Calculated properties

clean wurtzite ZnO(10-10), ordered monolayer of the carboxylic acid C7H5F9O2 (R-COOH → RCOO* + H*, R = 1H,1H,2H,2H-perfluorohexyl, H* on a surface anion), 2.98 molecules/nm², 1 per cell by r2SCAN+rVV10 on rev-vdW-DF2 geometries (remark: this kind of calculation missed its lab check; such changes were mostly too negative) -> surface-dipole contribution to the work function change on coating (vacuum-level step, no band bending) 0.51 eV
Ge(111) surface with each topmost Ge atom bonded to one H atom, etch step (*Ge)SiH2Cl + HCl(g) → *GeH + SiH2Cl2(g) (HCl breaking the last Si-Ge back bond), 1.25 nm² supercell by r2SCAN+rVV10 (remark: this method missed its lab check on barriers) -> E_act (adsorbed reactants → TS) 1.40 eV, transition-state energy relative to the separated reactants 1.19 eV, reverse barrier height measured from the adsorbed product state 1.92 eV
transition state for the gas-phase protolysis reaction TiI4 + PH3 → Ti(PH2)I3 + HI, singlet PES by ωB97X-D3(BJ) -> length of the developing hydrogen–iodine bond 1.73 Å, Mayer bond order of the incipient H···I bond 0.70
[Y(C6H4O2)(OH)(H2O)5]⁰(aq), dodecahedral, singlet, ligand bound by 2 phenolic O; ligand, in any protonation state: catecholate by ωB97M-V/SMD//B3LYP-D4 with no outer waters -> HOMO energy -7.131 eV, orbital energy of the possibly diffuse LUMO 0.528 eV, solvation free energy (continuum model) -221.5 kJ mol⁻¹, dipole magnitude 15.72 D
zircon-type HfSiO4, titanium-silicon pair (TiHf–SiHf), charge -1, spin 1/2, about Cs symmetry, nucleus: Si with 4 O at 1.62 to 1.63 Å, 3.41 Å from the atom with the most spin by HSE06 -> Voronoi spin population of the atom 0.002 electrons, site-projected net spin of s character (PAW sphere) 0.001 electrons, l = 1 component of the spin population in the atom's PAW sphere 0.001 electrons
(01-12) surface of GaF3 with one extra GaF3 unit, ligand transfer F* + Hacac → acac* + HF, which hands acac to the added Ga atom (originally bonded to 6 F), surface unit cell of 2.01 nm² by r2SCAN+rVV10 (remark: the product has a lower form) -> ZPVE correction to ΔE_rxn (separated products relative to separated reactants) -0.09 eV
cubic NiSi2 [No. 225], interstitial tin (Sn_i) by RPBE on r2SCAN geometries (remark: not checked against measurements; it pushes an atom of Si off its site) -> heat of solution of Sn from bulk tin 4.75 eV
α-cristobalite SiO2(101) with 4.9 single silanols per nm², band of the symmetric Al-C stretch of CH3 bonded to Al (the lower in wavenumber of 2 such; one mode per cell) at the reacting site after the step O-SiMe3* + Al2Me6 → O-Al2Me5* + SiMe4 (earlier: SiMe3(NMe2) binds at O-H and loses NMe2 as HNMe2), 1.6 nm² cell by r2SCAN+rVV10 (remark: not checked against measurements; the product may have lower forms; less sure, as it couples to atoms that were held) -> surface-normal component of the infrared intensity per cell 1.6 km/mol
hexagonal La2O3 [No. 164], silicon-germanium pair (SiLa–GeLa), charge -1, spin 1/2, about C1 symmetry, nucleus: Ge with 2 O at 1.91 to 1.95 Å, part of the defect and with the most spin by HSE06 (remark: this charge is never the stable one; the isotropic part lacks core polarization) -> ⁷³Ge A-tensor principal component with the smallest absolute value -19.1 MHz, germanium-73 hyperfine tensor eigenvalue with the middle absolute value 59.8 MHz, largest-magnitude principal value of the ⁷³Ge hyperfine tensor 62.2 MHz
cyclo[C(CH2)CHCHCHCH] species on Si-terminated ZrSi2(021) (indexed in the c < a < b cell) by r2SCAN+rVV10//rev-vdW-DF2 (remark: the same calculation in rev-vdW-DF2 missed its lab check on binding energies) -> harmonic free energy of adsorption at 10 Pa and 200 °C -1.25 eV, harmonic free energy of adsorption at 10 Pa and 300 °C -0.97 eV, harmonic free energy of adsorption at 10 Pa and 400 °C -0.69 eV
gas-phase abstraction Sc(Me-amd)3 + H → Sc(CH3NC(CH2)NCH3)(Me-amd)2 + H2, Me-amd: N,N'-dimethylacetamidinate by ωB97M-V//ωB97X-D3(BJ) (remark: this method missed its lab check on activation energies) -> activation enthalpy at 298 K relative to the separated reactants on the doublet surface 31.2 kJ mol⁻¹
freestanding (001)-oriented antipolar Pbca HfO2 thin film with a thickness of 6 cation layers, indexed with a = 10.0 Å, b = 5.2 Å, c = 5.0 Å, coverage of 5 H2O per 52 Å² on each surface by r2SCAN on r2SCAN+rVV10 geometries (remark: the same calculation in r2SCAN+rVV10 missed its lab check; the bare film is only metastable) -> energy of adsorption on the initially bare film, per H2O (negative when energetically favoured) -1.408 eV
non-crystalline In–Ga–Zn oxide with [In]:[Ga]:[Zn] = 1:1:2, O atom (bonded to 2 In and 2 Zn; 3.69 Å from the defect) at an O vacancy holding two H (charge +2; as one H on metal and a hydroxyl; the missing O was bonded to 1 In, 1 Ga and 2 Zn; nearest metals Zn at 2.0 Å, Zn at 2.0 Å, In at 2.2 Å, Ga at 2.4 Å and Zn at 3.4 Å) by r2SCAN (remark: not checked against measurements; a learned potential made the glass; without the cell's charged background, about 0.2 eV higher per unit of positive charge; with the core hole its sign may differ) -> O 1s XPS binding energy shift (initial-state approximation) referenced to the mean of all O sites in the defect-free film 0.02 eV, initial-state O 1s core-level binding energy shift relative to the same atom in the defect-free structure 0.21 eV
wurtzite GaN [No. 186], nitrogen-scandium pair (N_i–Sc_Ga), spin magnetic moments of 2 and 1 μB in charge states +1 and 0, respectively by r2SCAN + one-dimensional multiphonon theory with HSE06 coupling (remark: from an extrapolated curve; other routes probably dominate; depends on where the coupling is taken; such values missed their lab check badly, and real capture can be far faster) -> electron trapping cross-section at 300 K, direct multiphonon mechanism, trap charge +1 before capture 4.8e-15 cm²
cubic In2O3, vacancy-zirconium pair (VIn–ZrIn), charge -1, spin 1/2, on the In site with 6 O at a mean 2.18 Å and the In site with 6 O at a mean 2.19 Å, about C1 symmetry, nucleus: In with 6 O at 2.10 to 2.27 Å, 2.22 Å from the atom with the most spin by DD-PBE0 on HSE06 geometries (remark: this charge is never the stable one; the sign means little, as η is near 1) -> NQCC of ¹¹⁵In 192 MHz
SiH3Cl* dissociation into SiH3* and Cl* on Si-terminated TaSi2(10-12) with 7.9 preadsorbed Br atoms per nm², 1.53 nm² surface supercell by optB88-vdW//rev-vdW-DF2 (remark: not checked against measurements; the surface itself rearranges; an adsorbed state may be short-lived; the layer rearranges into a lower form than its reference; the layer has a lower arrangement that the search missed; may include a further rebuilding of the surface) -> ΔE of reaction with adsorbates at infinite separation 1.17 eV
freestanding (111)-oriented monoclinic HfO2 (P21/c) thin film with a thickness of 6 cation layers, unpassivated, 49 Å² cell containing 2 Al_Hf and 1 oxygen vacancy, dopants in the second cation layer from the surface by PBEsol on r2SCAN+rVV10 geometries (remark: not checked against measurements) -> Al solution energy referenced to α-Al2O3 and m-HfO2 1.063 eV per Al, doping-induced shift of the dopant-side vacuum level relative to the far-side vacuum level -0.17 eV
MgAl2O4 spinel, vanadium incorporated on the aluminum sublattice, using elemental reference phases for the atomic chemical potentials by rev-vdW-DF2 with HSE06 band edges (remark: not checked against measurements) -> formation energy with the Fermi level at midgap 2.61 eV, most stable charge state with the Fermi level at midgap 0.00 e
rutile SnO2 [No. 136], cobalt incorporated on the tin sublattice (CoSn), charge +1, spin 1, about C2v symmetry, nucleus: Sn with 6 O at 2.05 to 2.11 Å, 3.7 Å from the atom with the most spin, mean of 4 alike by DD-PBE0 on HSE06 geometries (remark: the ground state is unsure) -> Voronoi spin population of the atom 0.000 electrons
hydrogen interstitial (H_i) in amorphous In-Hf oxide with In:Hf = 5:1, number of atoms: 155, sample index: 1, Fermi level: CBM, reference: ½H2 by HSE06 (relaxed in HSE06) (remark: a learned potential made the glass; the activation energy is too high, to judge by measurements on In-Ga-Zn oxides) -> formation plus migration energy for long-range diffusion, from the lowest-energy site, charge state +1 0.34 eV
In-Zn-O in the amorphous phase (In:Zn at. ratio 1:3), O atom (bonded to 2 In and 2 Zn; 2.57 Å from the defect) at an O vacancy holding one H (charge -1; as H on metal; the missing O was bonded to 1 In and 3 Zn; nearest metals In at 1.7 Å, Zn at 1.9 Å, Zn at 2.0 Å, Zn at 2.2 Å and Zn at 3.1 Å) by LAK on r2SCAN geometries (remark: such values missed their lab check; a learned potential made the glass; it may ionize in a larger cell; metals trap two of the electrons, and in HSE06 such forms are almost never as stable as charge +1) -> oxygen-17 quadrupolar coupling C_Q 2.89 MHz
non-crystalline In–Ga–Zn oxide with [In]:[Ga]:[Zn] = 2:3:1, Zn atom (bonded to 4 O at 1.96 to 2.02 Å), undefected host, quenched structure no. 3 by r2SCAN with semicore states (remark: such values missed their lab check; a learned potential made the glass) -> ⁶⁷Zn quadrupolar coupling constant C_Q 20.7 MHz
(111) surface of bixbyite Y2O3, initially bare, after O→S exchange of 0.5 per square nanometre, surface unit cell of 1.94 nm² by r2SCAN+rVV10 (remark: from a provisional projection) -> mean ICOHP per S-Y bond, added S with 3 Y neighbors -3.50 eV, mean S-Y bond order (ICOBI) for added S bonded to 3 Y 0.64
gaseous MnCp(CO)(NH3), name: ammine(carbonyl)(cyclopentadienyl)manganese by binary-encounter-Bethe (BEB) theory on G0W0 levels//ωB97X-D3(BJ) (remark: not checked against measurements; a ground state's spin is unsure) -> total ionization cross section at an incident electron energy of 50 eV 22.8 Å², total ionization cross section at an incident electron energy of 70 eV 24.3 Å², total ionization cross section at an incident electron energy of 100 eV 24.0 Å², total ionization cross section at an incident electron energy of 200 eV 19.7 Å², total ionization cross section at an incident electron energy of 500 eV 12.0 Å², total ionization cross section at an incident electron energy of 1000 eV 7.37 Å²